{"formula": "YLuCl₆", "sg": "C2, #5", "case": "+0.5% uniaxial strain along [100]", "xc": "PBE+D3(BJ)", "energy relative to the unstrained cell [meV/atom]": 0.048, "uniaxial stress, positive in tension [GPa]": 0.104}
{"formula": "Cr₄PtSi", "sg": "Pccm, #49", "xc": "GGA-PBE", "volume [Å³/atom]": 13.2}
{"formula": "TlGa₃AlAs₅", "sg": "R3m, #160", "case": "on the lattice of TlGa3AlP5", "xc": "r²SCAN", "mean distance to the nearest neighbour [Å]": 2.385, "mean distance from the As site to its 4 nearest neighbours [Å]": 2.415}
{"formula": "Na₆SbBi", "sg": "P6̄m2, #187", "xc": "PW91", "volume [Å³/atom]": 31.0}